First-principles data

When Zn2SnGeN4 (Pmn21) is calculated with DFT-r2SCAN, the upper limit of the intrinsic coercive field is 43.4 MV/cm.